LuFePoO6 in P-31c by r2SCAN+U → ΔHf -1.9 eV atom⁻¹